First-principles data

We ran rMS-RPBEl on a substitutional Mo impurity at the Ti site in Ti2Nb3Ge3 (P63/mcm) (1 in 8) (remark: doubtful: it includes the strain energy of another functional's geometry) and found that its substitution energy is 0.57 eV.
When NbW2MoS8 (Pmm2) is calculated with r2SCAN-L, the density of states within about 0.4 eV of the Fermi level is 0.300 states/eV per atom.
When a neutral K vacancy (next to 2 Cs, 4 Cu, 5 K and 4 P) in CsK3Cu2P2 (Pm) (32-atom cell) is calculated with DFT-PBEsol, the net spin moment of the cell is 1 μB and the largest spin moment on one atom is 0.059 μB.
When a substitutional Ba impurity at the Sr site (site 3 of 3) in SrSiO3 (strontium metasilicate) (P-1) (1 in 6) is calculated with DD-PBE0, the calculated widest gap near the Fermi level is 8.104 eV and the calculated gap between filled and empty levels is 8.104 eV.
When the (010) surface of Mn2HfWO8 (Cmmm) (3.5 Å film) is calculated with PBEsol+SOC (remark: not the ground state), the ionization energy is 7.06 eV.
We ran vdW-DF3-opt1 on a (110)-oriented surface of Hf2Zr2NbN5 (I4mm) (9.0 Å film) and found that its density of states within about 0.2 eV of the Fermi level is 0.304 states/eV per atom.
When a neutral interstitial N atom in Li2IrSi3 (P63/mmc) (36-atom cell, from the pure elements) is calculated with r2SCAN+rVV10, the formation energy is 0.26 eV.
When a (11-20)-oriented surface of SnHgS2 (P-3m1) (10.9 Å film) is calculated with hybrid DFT (HSE06), the calculated band gap is 0.00 eV.
We ran DFT (r2SCAN) on a (100)-oriented surface of AgCuIn2Se4 (I-42m) (14.8 Å film) and found that its ionization energy is 5.73 eV.
When ordered Zn0.2Cd0.8Se0.2S0.8 (P1) is calculated with DFT-PBEsol, the onset of strong absorption (10 per μm) is 2.708 eV, the reflectance at 589 nm is 22.33 %, the refractive index at 589 nm is 2.756, the extinction coefficient at 589 nm is 0.295, the refractive index at 193 nm is 1.950 and the extinction coefficient at 193 nm is 1.766.
When a substitutional N impurity at the B site in hP16-tungsten triboride (P63/mmc) (1 in 36) is calculated with DFT (r2SCAN), the lattice constant a is 5.156 Å, the lattice constant c is 6.359 Å, the mean distance from the doped site to its 3 nearest neighbours is 1.625 Å and the change in volume per atom is -0.060 %.
When the (010) surface of ZrVS4 (Pc) (12.0 Å film) is calculated with HSE03, the largest spin moment on one atom is 1.714 μB.
We ran DFT-PBEsol on Mg2PtAl (P63/mmc) and found that its volume is 17.6 Å³ per atom.
We ran DFT (r2SCAN) on a (10-10)-oriented surface of FeGa2Al6 (P-62m) (12.1 Å film) and found that its magnetic moment is 0.14 μB per atom.
When a sheet of ordered ZrSnS3.5Se0.5 (Pm) (1 layer) is calculated with DFT (LDA) (remark: doubtful: the gap is so narrow that the bands may be inverted), the electron effective mass is 0.50 electron masses.
We ran DFT (r2SCAN) on scheelite-type barium tungsten oxide (I41/a) and found that its lattice constant a is 5.653 Å and its lattice constant c is 12.66 Å. Measurements on it find a = 5.64, c = 12.689 Å (tetragonal).